compound  symmetry  functional  result
TiAl3Cu12  Fmm2  r2SCAN  average nearest-neighbor distance around Al (CN = 12) 2.580 Å
Ti10AlGa  C2/m  r2SCAN  average nearest-neighbor distance around Al (CN = 12) 2.865 Å; average nearest-neighbor distance around Ga (CN = 12) 2.860 Å